Calculated properties

When tetragonal Mn2CoPd (P4/mmm) is calculated with PBEsol, the density of states within about 0.2 eV of the Fermi energy is 0.564 states/eV per atom, the Fermi velocity averaged over the Fermi surface is 3.275 10⁵ m/s, the spin polarization near the Fermi level is 54.13 % and the maximum spin magnetic moment on a single atom is 3.440 μ_B.